Simulation summary

rhombohedral NaTaO$_3$ in #148 by HSE06 => theoretical band gap E$_g$ 6.36 eV; vs lab value: NaTaO3 (orthorhombic, Pnma): band gap = 4.1 eV (direct)
Ga2ZrSe4 in R3m by r²SCAN+rVV10 => theoretical band gap E$_g$ 0.27 eV
Na3NbO4 in Pmn21 by r²SCAN => high-frequency dielectric constant ε$_∞$ 2.56, min. optical phonon freq. (Γ point) 83 cm-1, highest phonon frequency at Γ with the non-analytical term correction 824 cm-1, mean infrared-active phonon frequency 278 cm-1
Nb5W in Cmmm by B3LYP => volume per atom 18.0 Å3/atom
tetragonal SrRu$_2$Ge$_2$ in #139 by r²SCAN => volume per atom 19.3 Å3/atom
tetragonal Ta$_2$W$_5$Ru in #123, pair: Ta W by PET-MAD, in a cluster expansion on structures that the potential relaxed and DFT didn't (remark: or higher) => complete disordering temperature (MLIP-based cluster expansion) 4000 K
monoclinic BaBi$_4$GeI$_4$ in #10 by r²SCAN+rVV10 => formation enthalpy -0.60 eV atom⁻¹
Na3BO3 in Imm2 by r²SCAN => formation enthalpy -2.12 eV atom⁻¹
orthorhombic InCl in #63 by r²SCAN => electron effective mass 0.29 m_e
orthorhombic NdB$_2$N$_2$Br$_3$ in #28, temperature: 300 by Boltzmann equation in r²SCAN+rVV10 => mean phonon Γ/ω (r2SCAN+vdW, 300 K) 9.7 %
cubic Ac$_3$CuCl$_3$ in #221 by r²SCAN+rVV10 => volumetric mass density 6.17 g/cm3, energy above the lowest-energy combination of other phases 107 meV atom⁻¹, E$_{coh}$ per atom 4.42 eV atom⁻¹, DOS(E$_F$) 0.88 per eV per atom
Ca3PN in R-3c by r²SCAN+rVV10 => formation enthalpy -1.27 eV atom⁻¹
trigonal AgCdScI$_6$ in #149 by r²SCAN+rVV10 => electron DOS mass 0.92 m_e, smallest principal value of the conduction-band effective mass tensor 0.51 m_e, m*$_e$ along the heaviest axis 0.67 m_e, energy separation to the next conduction band at the CBM 0.48 eV, hole density-of-states effective mass 1.23 m_e, hole effective mass in the lightest direction 0.79 m_e
Li5Hg3 in P4/mmm by r²SCAN => hyperbolic window width ΔE 0.00 eV, C*$_{ab}$ 2, lightness index L* 94, a* (redness/greenness) 0.00, b* color value (+ yellow, − blue) 2, minimum plasma energy over polarizations 6.42 eV
NaMgRhH6 in F-43m by LDA => volume per atom 8.3 Å3/atom
Ti2ON in R-3m by isotropic Eliashberg theory in PBEsol => superconducting critical temperature T$_c$ from the isotropic Eliashberg equations 3.3 K
Na8Ga26N25 in P3m1, wavelength: 1064, thickness: 10 by r²SCAN => a* (redness/greenness) 10, b* color value (+ yellow, − blue) -14, C*$_{ab}$ 17, solar absorption efficiency of a flat surface 61 %, visible light transmission (VLT) at 10 nm film thickness 91 %, hyperbolic window width ΔE 0.18 eV
tetragonal HfNbMo$_4$ in #123 by PBEsol => electrical resistivity at 300 K 5.8 μΩ-cm
tetragonal Tl$_2$CdSnSe$_4$ in #121 by r²SCAN => magnetic moment 0.00 μB/atom
tetragonal LiAlI$_4$ in #82 by r²SCAN+rVV10 (remark: without LO-TO splitting) => highest-frequency Γ mode without LO–TO splitting 337 cm-1
cubic LiRaCl$_3$ in #221 by r²SCAN+rVV10 => magnetic moment 0.00 μB/atom
orthorhombic ordered NaCd$_{0.5}$Zn$_{0.5}$P in #59 by DD-RSH-CAM with spin-orbit coupling => theoretical DD-RSH-CAM minimum direct gap minus fundamental gap 0.00 eV
trigonal NaLu$_2$AuO$_4$ in #164 by r²SCAN => volumetric mass density 9.21 g/cm3, energy above the lowest-energy combination of other phases 47 meV atom⁻¹, E$_{coh}$ per atom 5.80 eV atom⁻¹
Th4In3 in I-43d by r²SCAN => magnetic moment 0.00 μB/atom